Relaxed structures from a DFT study of these cases:
- C on O's site with added H near the interface of amorphous Al2O3 on amorphous InGa3Zn2O8
- C on O's site near the interface of amorphous Al2O3 on amorphous InGa3Zn2O8

They can include metastable forms and reference structures, such as a clean host or a free molecule. Learned potentials proposed many of the starting structures, and made any amorphous part.

A periodic cell (Al52CGa30In10O157Zn20, charge -1, net moment 1 μB), relaxed in r2SCAN:
270
Lattice="11 0 0 0 11 0 0 0 25.3497" pbc="T T T"
Ga 8.374 3.904 0.228
O 7.878 9.374 0.222
O 0.298 9.9 0.281
In 2.518 3.892 0.445
Zn 7.59 0.344 0.723
Zn 3.622 0.66 0.691
O 5.615 7.178 0.732
Ga 9.593 9.084 0.93
Ga 5.544 5.225 0.979
Ga 3.436 7.331 1.027
O 5.783 3.187 1.212
O 3.685 5.459 1.165
O 8.949 5.463 1.151
O 1.513 7.719 1.206
In 10.984 6.18 1.254
O 8.981 2.812 1.605
O 2.995 2.273 1.68
Zn 10.924 2.858 1.699
O 3.295 10.086 1.736
O 0.362 0.976 1.77
Zn 1.44 9.699 1.918
O 8.987 10.552 2.125
O 6.267 0.346 2.162
O 0.794 4.454 2.314
O 9.86 7.787 2.325
Ga 6.016 2.084 2.629
O 5.994 5.492 2.82
Zn 8.295 6.38 2.771
O 3.928 7.8 2.802
O 7.252 7.981 3.101
Ga 10.281 0.366 3.171
Zn 8.699 3.623 3.298
Ga 5.618 7.269 3.366
Ga 2.801 1.99 3.463
Ga 3.838 9.841 3.469
In 7.276 10.002 3.453
O 0.368 9.814 3.612
O 7.26 2.427 3.948
O 4.626 2.516 3.879
Zn 4.759 4.557 3.93
O 0.947 6.711 3.865
Ga 10.695 8.052 3.966
O 2.833 0.32 4.137
Ga 1.257 4.804 4.078
O 9.969 1.861 4.263
O 8.712 5.212 4.3
Zn 2.787 7.126 4.358
O 5.417 9.751 4.395
O 1.729 2.941 4.567
O 3.091 5.203 4.691
O 8.649 10.665 4.912
O 2.968 8.899 5.066
Ga 8.275 1.499 5.234
O 5.173 7.199 5.194
Zn 1.592 10.303 5.158
Ga 5.448 2.418 5.593
O 5.875 4.233 5.642
O 9.993 7.952 5.633
Zn 10.686 2.887 5.826
O 0.49 4.691 5.818
Ga 4.661 8.847 6
O 6.624 1.12 6.14
In 7.796 4.963 6.204
Zn 4.794 5.833 6.444
O 8.729 2.855 6.511
In 2.404 3.856 6.553
Zn 10.703 6.293 6.615
In 9.05 9.508 6.665
O 0.516 10.253 6.71
O 4.001 2.415 6.756
O 4.55 10.436 7.023
O 7.015 9.087 7.182
O 0.909 2.408 7.378
O 9.134 5.735 7.519
O 1.268 7.044 7.502
Ga 6.342 10.79 7.462
Zn 1.5 0.563 7.727
O 6.296 5.963 7.702
O 3.607 5.085 7.768
O 4.199 8.022 7.804
Ga 0.782 8.732 7.823
O 8.674 0.197 8.035
Ga 4.401 1.891 8.469
In 7.975 2.216 8.491
O 10.018 8.882 8.533
O 6.082 1.168 8.745
Zn 2.846 6.71 8.677
Ga 3.843 9.762 8.681
In 6.16 7.79 8.804
O 3.098 0.701 8.899
O 2.01 9.457 8.94
Ga 5.434 4.805 9.002
Ga 0.293 2.674 9.133
O 7.098 3.976 9.226
Zn 8.771 5.088 9.29
O 9.604 3.18 9.538
O 0.183 0.806 9.628
O 5.488 9.691 9.631
O 4.436 3.276 9.694
O 1.525 3.911 9.709
Ga 9.536 10.84 9.7
O 4.84 6.288 10.006
Ga 9.444 7.864 9.988
O 7.7 7.286 10.14
O 10.114 6.209 10.299
Zn 1.822 10.971 10.354
Zn 6.294 0.211 10.621
O 8.21 0.939 10.556
O 2.147 6.871 10.649
Ga 2.934 3.252 10.738
O 9.811 9.446 11.01
In 0.758 5.353 11.176
O 2.955 9.798 11.355
O 2.369 1.673 11.474
In 9.137 2.528 11.655
Ga 4.193 6.055 11.704
Zn 7.689 6.216 11.818
Ga 2.211 8.257 11.898
O 0.061 3.439 12.007
O 3.056 4.572 12.041
O 5.31 1.043 12.063
O 8.487 4.501 12.188
O 5.84 5.337 12.378
Zn 3.66 0.206 12.485
Ga 1.051 1.597 12.81
Ga 9.884 9.114 12.836
O 10.274 1.087 12.891
O 3.613 7.42 12.864
O 8.451 7.842 12.93
O 0.643 8.324 13.046
Ga 6.068 2.251 13.229
O 0.517 5.675 13.325
C 5.865 4.234 13.423
O 1.957 0.109 13.501
O 7.978 2.198 13.615
Al 0.101 4.04 13.703
Zn 3.859 3.967 13.748
Al 8.022 4.114 13.845
O 6.694 10.195 13.798
O 1.368 2.873 14.099
Ga 7.22 8.52 14.11
Al 0.605 7.07 14.358
O 9.682 10.02 14.436
Ga 9.437 0.997 14.615
O 9.644 3.921 14.653
Al 3.756 7.492 14.666
O 7.699 5.658 14.776
O 5.783 7.511 14.905
O 5.556 1.593 15.031
Al 5.884 5.509 15.03
O 4.1 5.748 15.02
O 3.359 9.271 15.051
Al 2.023 10.509 15.114
Al 6.485 0.062 15.28
O 2.068 6.883 15.263
O 10.266 7.347 15.481
O 3.273 3.471 15.609
O 8.105 0.462 15.931
Al 1.538 2.542 15.883
Al 2.568 5.216 15.91
O 8.098 8.365 15.906
O 2.384 0.97 16.038
O 10.623 1.892 15.97
Al 8.665 6.575 15.972
Al 9.967 9.083 15.985
O 0.708 9.722 16.029
Al 4.827 2.792 16.18
O 0.91 4.316 16.176
Al 9.931 3.58 16.445
O 5.894 4.211 16.388
O 5.757 9.871 16.377
Al 4.111 9.44 16.65
Al 6.361 8.133 16.765
O 8.167 2.929 16.992
O 9.135 5.176 16.981
O 4.37 7.773 17.135
O 7.018 6.437 17.155
Al 7.386 4.516 17.333
Al 8.077 1.272 17.51
O 2.759 5.409 17.646
O 2.993 10.225 17.64
O 4.448 1.993 17.666
Al 1.24 9.661 17.746
O 1.687 2.544 17.827
Al 2.823 1.056 17.921
O 10.265 9.141 18.047
Al 1.31 4.38 18.241
Al 3.077 7.067 18.174
O 1.558 8.001 18.202
O 6.639 0.634 18.316
O 10.44 3.469 18.258
O 6.927 8.594 18.414
O 9.466 0.837 18.516
O 0.998 0.205 18.604
Al 0.053 1.814 18.556
O 0.249 5.76 18.589
Al 9.588 5.076 18.943
Al 7.401 6.912 18.93
Al 10.908 7.453 18.934
O 7.62 4.819 19.084
O 9.142 6.922 19.072
Al 5.269 1.591 19.218
Al 9.565 10.256 19.346
Al 6.494 10.097 19.367
O 3.545 0.952 19.661
O 4.865 9.381 19.712
O 3.589 6.859 19.823
O 1.991 4.272 20.037
O 6.086 2.953 20.124
O 6.093 6.496 20.071
O 8.069 10.051 20.225
O 0.592 1.893 20.275
Al 1.092 0.151 20.494
Al 6.283 4.747 20.502
O 5.866 0.508 20.629
O 2.23 9.761 20.599
O 9.891 4.742 20.674
O 0.328 7.533 20.657
Al 5.036 7.857 20.691
Al 3.898 10.5 20.694
Al 3.045 5.509 20.799
O 10.548 10.319 20.779
Al 1.418 3.069 21.224
O 4.48 4.628 21.372
Al 6.682 1.874 21.485
Al 0.154 5.86 21.523
Al 1.858 8.166 21.546
O 6.374 8.567 21.688
O 1.913 6.259 21.924
O 3.704 8.231 21.927
Al 7.721 9.579 21.908
O 8.363 2.362 21.983
O 7.298 4.907 22.03
O 2.789 2.47 22.242
Al 8.99 4.247 22.151
O 1.124 0.391 22.292
O 0.51 3.991 22.392
O 4.035 10.963 22.489
Al 10.738 10.176 22.607
Al 4.228 3.428 22.66
O 9.21 9.062 22.731
O 5.726 2.499 22.845
O 9.889 6.064 22.758
O 7.218 0.097 22.874
O 0.927 8.825 23.047
Al 2.592 0.849 23.054
O 5.091 6.388 23.433
Al 8.542 1.359 23.467
Al 6.667 5.771 23.456
Al 4.306 7.91 23.521
Al 5.487 10.806 23.543
Al 9.334 7.481 23.565
O 10.046 0.482 23.881
O 9.341 3.801 23.945
Al 0.109 3.975 24.074
O 7.67 7.109 24.066
O 5.461 9.152 24.186
O 4.104 3.502 24.424
O 2.177 0.57 24.709
O 2.969 8.009 24.662
Al 5.767 2.619 24.771
O 6.697 4.574 24.831
Al 1.144 8.386 24.796
O 5.181 0.887 24.897
O 7.599 1.93 24.865
O 0.985 5.175 25
O 10.355 7.705 24.998
O 0.565 2.6 25.09
Al 6.663 8.196 25.091
Al 0.465 0.754 25.244

A periodic cell (Al52CGa30In10O157Zn20, charge +2), relaxed in r2SCAN:
270
Lattice="11 0 0 0 11 0 0 0 25.3497" pbc="T T T"
Ga 8.394 3.895 0.243
O 7.893 9.385 0.249
O 0.321 9.917 0.304
In 2.554 3.909 0.438
Zn 7.565 0.346 0.709
Zn 3.656 0.668 0.701
O 5.652 7.183 0.757
Ga 9.618 9.102 0.933
Ga 5.573 5.229 0.998
Ga 3.467 7.337 1.042
O 5.825 3.198 1.238
O 3.714 5.466 1.192
O 8.968 5.461 1.159
In 10.995 6.198 1.225
O 1.542 7.726 1.221
O 9.005 2.814 1.635
O 3.028 2.294 1.678
Zn 10.948 2.902 1.686
O 0.402 1.02 1.782
O 3.328 10.099 1.757
Zn 1.48 9.689 1.919
O 9.005 10.562 2.149
O 6.276 0.364 2.178
O 0.797 4.5 2.324
O 9.876 7.794 2.323
Ga 6.012 2.095 2.656
Zn 8.319 6.377 2.767
O 3.96 7.811 2.823
O 6.013 5.488 2.85
Ga 10.31 0.402 3.141
O 7.288 7.967 3.168
Zn 8.676 3.611 3.309
Ga 2.797 2.013 3.45
Ga 5.644 7.264 3.38
In 7.296 10.001 3.42
Ga 3.886 9.863 3.482
O 0.379 9.839 3.6
O 4.617 2.546 3.901
Zn 4.747 4.576 3.938
O 0.966 6.758 3.933
O 7.229 2.431 4.014
Ga 10.704 8.087 3.954
O 2.889 0.355 4.145
Ga 1.256 4.853 4.073
O 9.928 1.823 4.294
O 8.717 5.198 4.318
Zn 2.817 7.163 4.38
O 5.461 9.791 4.416
O 1.712 2.962 4.554
O 3.089 5.221 4.733
O 8.548 10.663 4.984
O 3.024 8.928 5.093
Zn 1.634 10.314 5.095
O 5.197 7.208 5.218
Ga 8.239 1.493 5.288
Ga 5.417 2.425 5.613
O 9.987 7.995 5.626
Zn 10.687 2.894 5.747
O 5.837 4.246 5.693
O 0.463 4.703 5.806
Ga 4.755 8.881 6.01
In 7.761 4.948 6.178
O 6.607 1.205 6.298
In 2.378 3.884 6.525
Zn 4.769 5.865 6.472
Zn 10.63 6.291 6.547
O 8.727 2.861 6.558
In 8.874 9.431 6.637
O 0.55 10.349 6.634
O 3.948 2.428 6.772
O 4.532 10.45 7.059
O 6.862 9.038 7.157
O 0.858 2.427 7.331
O 9.056 5.791 7.507
O 1.159 7.078 7.455
Zn 1.58 0.64 7.563
Ga 6.32 10.789 7.579
Ga 0.752 8.806 7.664
O 3.546 5.106 7.795
O 6.236 5.947 7.78
O 4.16 8 7.838
O 8.439 0.129 8.091
O 10.004 8.971 8.426
Ga 4.331 1.877 8.479
In 7.838 2.226 8.477
Zn 2.718 6.762 8.566
Ga 3.788 9.741 8.671
O 3.006 0.697 8.872
O 5.985 1.181 8.852
In 6.08 7.761 8.873
O 1.962 9.389 8.887
Ga 0.114 2.637 9.028
Ga 5.309 4.789 9.017
Zn 8.644 5.079 9.226
O 6.976 3.957 9.3
O 0.029 0.818 9.582
O 9.466 3.186 9.557
O 5.442 9.69 9.627
O 4.272 3.265 9.711
O 1.291 3.885 9.668
Ga 9.414 10.872 9.713
Ga 9.497 7.95 9.842
O 4.834 6.212 10.136
O 7.74 7.476 10.114
Zn 1.655 10.911 10.221
O 10.025 6.268 10.322
O 8.128 0.931 10.623
Ga 2.698 3.165 10.633
Zn 6.22 0.182 10.686
O 2.054 6.809 10.671
O 9.877 9.478 10.981
In 0.554 5.211 11.236
O 2.811 9.785 11.271
O 2.181 1.582 11.401
Ga 3.652 6.046 11.531
In 8.977 2.553 11.706
Zn 8.311 6.461 11.712
Ga 2.106 8.28 11.892
O 2.651 4.481 11.956
O 5.159 0.878 12.115
O 10.963 3.292 12.17
O 8.71 4.696 12.174
Zn 3.445 0.173 12.431
C 5.179 5.007 12.595
Ga 0.856 1.555 12.746
O 6.292 5.288 12.711
O 3.526 7.421 12.817
Ga 9.954 9.2 12.838
O 10.046 1.05 13.038
O 8.582 7.904 13.005
O 0.612 8.277 13.048
Ga 5.609 2.235 13.266
O 7.388 2.745 13.276
O 0.395 5.621 13.332
O 1.753 0.033 13.485
Zn 3.485 3.477 13.527
Al 8.164 4.271 13.781
O 6.866 10.243 13.796
Al 0.224 3.993 13.949
O 1.546 2.733 14.015
Ga 7.308 8.562 14.148
Al 0.621 7.009 14.349
Al 3.796 7.486 14.595
O 9.818 9.911 14.554
O 9.605 3.736 14.659
Ga 9.702 0.775 14.849
O 7.629 5.625 14.801
O 5.848 7.631 14.939
O 4.276 5.753 15.005
O 3.41 9.27 15.011
O 5.566 1.556 15.104
Al 2.057 10.491 15.105
O 2.145 6.821 15.162
Al 6.556 0.089 15.269
O 10.337 7.253 15.542
O 3.325 3.479 15.601
Al 5.948 5.832 15.579
O 0.907 4.297 15.785
Al 2.659 5.194 15.83
O 8.176 0.493 15.927
Al 1.648 2.522 15.867
O 2.473 0.949 16.02
O 10.76 1.844 16.031
Al 8.712 6.537 15.972
O 8.182 8.325 15.961
Al 10.102 8.974 16.1
O 0.808 9.677 16.082
Al 4.852 2.781 16.208
O 5.952 4.177 16.407
O 5.825 9.906 16.378
Al 9.914 3.501 16.461
Al 4.171 9.43 16.613
Al 6.47 8.255 16.817
O 9.104 5.112 16.952
O 8.221 2.843 17.065
O 6.914 6.432 17.094
O 4.414 7.763 17.124
Al 7.432 4.38 17.393
Al 8.104 1.195 17.572
O 2.754 5.386 17.579
O 3.089 10.218 17.642
O 4.489 2.011 17.706
O 1.754 2.605 17.776
Al 1.365 9.653 17.792
Al 2.884 1.047 17.937
O 10.327 9.114 18.063
O 10.504 3.465 18.219
Al 3.127 7.04 18.166
O 1.615 7.973 18.203
O 6.666 0.586 18.35
Al 1.421 4.37 18.377
O 9.543 0.792 18.501
Al 0.112 1.802 18.527
O 6.994 8.572 18.471
O 1.097 0.233 18.576
O 0.302 5.73 18.554
Al 9.642 5.063 18.939
Al 10.963 7.428 18.926
Al 7.422 6.865 18.957
O 9.177 6.89 18.968
O 7.64 4.839 19.082
Al 5.304 1.574 19.256
Al 9.618 10.23 19.369
Al 6.527 10.073 19.459
O 3.575 0.944 19.684
O 4.882 9.366 19.705
O 3.634 6.816 19.811
O 6.139 2.939 20.142
O 2.06 4.268 20.088
O 6.123 6.479 20.099
O 0.652 1.913 20.241
O 8.131 10.076 20.254
Al 1.153 0.17 20.493
Al 6.289 4.731 20.557
O 2.256 9.751 20.582
O 5.897 0.491 20.658
O 9.922 4.753 20.667
O 0.348 7.51 20.65
Al 5.069 7.854 20.696
Al 3.928 10.479 20.712
O 10.619 10.32 20.774
Al 3.099 5.524 20.86
Al 1.455 3.049 21.264
O 4.526 4.621 21.405
Al 6.732 1.852 21.518
Al 0.185 5.856 21.55
Al 1.877 8.173 21.555
O 6.42 8.613 21.637
O 1.939 6.272 21.947
O 3.734 8.226 21.919
Al 7.771 9.602 21.937
O 8.412 2.372 21.987
O 7.333 4.907 22.049
Al 9.024 4.245 22.16
O 1.168 0.423 22.281
O 2.828 2.475 22.273
O 0.526 3.995 22.392
O 4.064 10.954 22.502
Al 10.783 10.199 22.613
Al 4.273 3.417 22.689
O 9.259 9.077 22.743
O 9.913 6.058 22.771
O 7.261 0.126 22.886
O 5.766 2.489 22.865
Al 2.632 0.848 23.073
O 0.968 8.846 23.051
O 5.131 6.409 23.429
Al 8.6 1.398 23.489
Al 6.702 5.776 23.475
Al 4.33 7.923 23.527
Al 9.367 7.488 23.569
Al 5.523 10.818 23.552
O 10.098 0.501 23.889
O 9.37 3.785 23.96
Al 0.136 3.982 24.081
O 7.702 7.124 24.07
O 5.503 9.156 24.174
O 4.149 3.509 24.446
O 2.208 0.565 24.722
O 3.002 8.022 24.677
Al 5.806 2.627 24.792
O 6.723 4.581 24.848
Al 1.179 8.404 24.804
O 5.229 0.887 24.921
O 7.637 1.949 24.885
O 1.017 5.188 24.996
O 10.389 7.722 25.001
O 0.61 2.616 25.099
Al 6.689 8.199 25.098
Al 0.501 0.771 25.256

A periodic cell (Al52CGa30In10O157Zn20), relaxed in r2SCAN:
270
Lattice="11 0 0 0 11 0 0 0 25.3497" pbc="T T T"
O 7.889 9.379 0.249
Ga 8.387 3.901 0.255
O 0.317 9.912 0.303
In 2.543 3.893 0.454
Zn 7.587 0.35 0.716
Zn 3.655 0.643 0.698
O 5.646 7.184 0.783
Ga 9.613 9.086 0.938
Ga 5.56 5.227 1.007
Ga 3.448 7.333 1.055
O 5.814 3.187 1.236
O 3.701 5.463 1.184
O 8.966 5.454 1.188
In 10.994 6.185 1.246
O 1.526 7.722 1.222
O 8.988 2.805 1.639
O 3.027 2.268 1.68
Zn 10.931 2.878 1.707
O 3.329 10.067 1.749
O 0.389 0.998 1.785
Zn 1.473 9.687 1.926
O 9.004 10.547 2.144
O 6.279 0.347 2.167
O 0.802 4.471 2.325
O 9.87 7.782 2.327
Ga 6.006 2.078 2.651
Zn 8.316 6.352 2.812
O 3.932 7.783 2.841
O 5.993 5.471 2.859
Ga 10.309 0.365 3.158
O 7.276 7.944 3.168
Zn 8.672 3.583 3.334
Ga 5.627 7.25 3.392
In 7.289 9.979 3.422
Ga 2.804 1.986 3.457
Ga 3.863 9.812 3.49
O 0.383 9.81 3.607
O 4.621 2.517 3.902
O 0.962 6.721 3.911
O 7.229 2.393 4.006
Zn 4.755 4.557 3.981
Ga 10.704 8.057 3.962
O 2.866 0.315 4.126
Ga 1.262 4.811 4.087
O 9.924 1.806 4.278
O 8.688 5.163 4.349
Zn 2.798 7.13 4.443
O 5.452 9.736 4.398
O 1.712 2.929 4.549
O 3.08 5.188 4.742
O 8.577 10.623 4.96
O 3.023 8.906 5.107
Zn 1.635 10.304 5.139
O 5.174 7.164 5.228
Ga 8.236 1.447 5.283
Ga 5.426 2.387 5.621
O 9.924 7.912 5.593
O 5.843 4.21 5.707
Zn 10.687 2.838 5.763
O 0.455 4.652 5.809
Ga 4.773 8.841 6.031
In 7.754 4.912 6.243
O 6.601 1.126 6.256
Zn 4.749 5.845 6.516
O 8.729 2.798 6.552
In 2.361 3.838 6.572
Zn 10.633 6.25 6.568
In 8.889 9.386 6.638
O 0.47 10.263 6.609
O 3.954 2.398 6.757
O 4.523 10.414 7.046
O 6.85 8.994 7.116
O 0.859 2.334 7.311
O 1.239 7.038 7.333
O 9.09 5.709 7.547
Ga 6.312 10.729 7.584
Zn 1.477 0.501 7.693
Ga 0.747 8.72 7.657
O 3.529 5.085 7.806
O 6.235 5.935 7.79
O 4.15 7.965 7.891
O 8.479 0.057 8.08
O 10.005 8.822 8.397
Ga 4.341 1.837 8.462
In 7.871 2.157 8.483
Zn 2.694 6.701 8.661
Ga 3.782 9.723 8.673
O 6.006 1.151 8.812
O 1.927 9.475 8.808
O 3.035 0.667 8.895
In 6.07 7.715 8.938
Ga 0.135 2.605 9.018
Ga 5.349 4.755 9.062
O 7.011 3.91 9.202
Zn 8.667 5.025 9.298
O 0.075 0.765 9.537
O 9.485 3.125 9.548
O 1.305 3.875 9.572
O 5.477 9.687 9.576
O 4.299 3.233 9.668
Ga 9.44 10.847 9.721
Ga 9.499 7.904 9.883
O 4.901 6.147 10.22
O 7.729 7.52 10.176
Zn 1.699 10.874 10.296
O 9.949 6.198 10.39
O 1.815 6.942 10.447
O 8.145 0.912 10.582
Ga 2.716 3.203 10.577
Zn 6.259 0.139 10.661
O 9.935 9.47 10.948
In 0.666 5.293 11.18
O 2.882 9.701 11.266
O 2.184 1.617 11.36
In 8.993 2.57 11.702
O 2.642 4.579 11.796
Zn 8.321 6.462 11.815
Ga 2.264 8.092 11.798
Ga 4.287 5.597 11.889
O 5.146 0.87 12.018
O 10.939 3.381 12.127
O 8.35 4.639 12.126
Zn 3.479 0.131 12.418
Ga 0.897 1.624 12.717
O 3.646 7.216 12.778
Ga 10.058 9.24 12.818
C 5.116 4.12 12.926
O 10.13 1.053 12.954
Ga 5.789 2.275 12.991
O 8.655 7.975 12.986
O 0.718 8.315 13.016
O 7.619 2.443 13.321
O 0.314 5.678 13.3
O 1.809 0.106 13.455
Zn 3.322 3.603 13.62
O 6.865 10.268 13.734
Al 7.93 4.236 13.796
O 6.1 4.624 13.84
Al 0.113 4.056 13.903
O 1.495 2.832 14.007
Ga 7.364 8.606 14.14
Al 0.593 7.059 14.311
O 9.833 10.001 14.514
O 9.522 3.75 14.625
Al 3.778 7.48 14.573
Ga 9.638 0.892 14.756
O 7.828 5.766 14.807
O 5.511 1.658 14.939
O 5.894 7.639 14.887
O 3.393 9.278 14.978
O 2.1 6.843 15.121
Al 2.05 10.532 15.072
Al 6.515 0.182 15.161
O 4.236 5.888 15.246
Al 5.998 5.731 15.285
O 10.365 7.347 15.555
O 3.262 3.54 15.681
O 0.814 4.329 15.827
O 8.132 0.592 15.86
Al 1.601 2.577 15.871
Al 2.649 5.27 15.883
O 2.442 1 15.989
O 10.734 1.886 16.006
Al 8.749 6.626 16.02
O 8.203 8.426 15.957
Al 4.865 2.855 16.134
Al 10.091 9.062 16.063
O 0.807 9.738 16.066
O 5.82 9.97 16.294
Al 9.94 3.592 16.431
O 5.967 4.222 16.445
Al 4.176 9.492 16.569
Al 6.428 8.251 16.752
O 9.164 5.19 17
O 8.245 2.939 17.076
O 6.997 6.482 17.105
O 4.446 7.874 17.179
Al 7.44 4.5 17.372
Al 8.112 1.275 17.51
O 4.515 2.03 17.629
O 2.699 5.455 17.628
O 3.094 10.281 17.607
O 1.745 2.627 17.784
Al 1.366 9.706 17.764
Al 2.901 1.107 17.886
O 10.331 9.169 18.058
O 10.533 3.517 18.233
Al 3.147 7.107 18.167
O 1.627 8.038 18.213
O 6.687 0.652 18.323
Al 1.373 4.407 18.382
O 6.975 8.648 18.412
O 9.527 0.835 18.481
Al 0.109 1.838 18.517
O 1.089 0.26 18.583
O 0.296 5.794 18.614
Al 9.627 5.125 18.934
Al 7.42 6.947 18.91
Al 10.961 7.5 18.926
O 9.175 6.969 19.009
O 7.654 4.891 19.094
Al 5.321 1.642 19.197
Al 6.533 10.136 19.385
Al 9.601 10.272 19.35
O 3.6 1.012 19.64
O 4.912 9.42 19.743
O 3.635 6.867 19.821
O 6.13 3.007 20.119
O 2.049 4.288 20.093
O 6.137 6.548 20.085
O 0.638 1.936 20.245
O 8.109 10.08 20.243
Al 1.138 0.196 20.485
Al 6.322 4.798 20.522
O 5.905 0.561 20.631
O 2.284 9.81 20.599
O 9.919 4.791 20.666
O 0.353 7.586 20.656
Al 5.07 7.898 20.711
Al 3.952 10.571 20.686
Al 3.09 5.553 20.841
O 10.598 10.355 20.77
Al 1.438 3.075 21.262
O 4.523 4.668 21.406
Al 6.715 1.93 21.485
Al 0.167 5.917 21.514
Al 1.89 8.211 21.552
O 6.399 8.603 21.725
O 1.919 6.288 21.931
O 3.726 8.223 21.942
Al 7.756 9.604 21.925
O 8.4 2.388 21.996
O 7.338 4.934 22.048
Al 9.043 4.282 22.167
O 1.155 0.444 22.283
O 2.821 2.499 22.269
O 0.488 3.983 22.402
O 4.072 10.988 22.491
Al 10.775 10.212 22.604
Al 4.264 3.455 22.681
O 9.251 9.086 22.734
O 9.911 6.093 22.756
O 7.253 0.109 22.899
O 5.762 2.529 22.857
Al 2.626 0.867 23.066
O 0.967 8.869 23.055
Al 8.568 1.373 23.474
Al 6.699 5.779 23.483
O 5.125 6.405 23.482
Al 4.324 7.92 23.542
Al 5.52 10.81 23.55
Al 9.353 7.505 23.569
O 10.08 0.501 23.887
O 9.359 3.839 23.977
Al 0.127 3.98 24.092
O 7.698 7.122 24.089
O 5.473 9.164 24.215
O 4.135 3.514 24.444
O 2.202 0.571 24.716
O 2.987 8.013 24.684
Al 5.795 2.631 24.786
Al 1.168 8.403 24.804
O 5.214 0.895 24.905
O 7.631 1.947 24.879
O 6.716 4.582 24.859
O 1.013 5.181 25.008
O 10.381 7.719 25
O 0.589 2.609 25.11
Al 6.675 8.197 25.112
Al 0.492 0.764 25.256
